First-principles data

[DFT-PBEsol] CrPd4 (space group I4/m), (001) surface, 5.8 Å film (remark: not the ground state): surface energy γ = 1.9 J/m^2
[DFT-r2SCAN] Mg5In4Al (space group P4/mmm), (101) facet, 9.4 Å slab: surface energy γ = 0.7 J/m^2
[DFT-PBEsol] V2SnO6 (space group P-31m), (11-20) surface, 9.7 Å film: surface energy γ = 0.7 J/m^2
[rev-vdW-DF2] MgY2CoC (space group P4/mmm), substitutional Pd on the Co site, 1 out of 6: density of states within about 0.4 eV of the Fermi energy = 0.634 states/eV per atom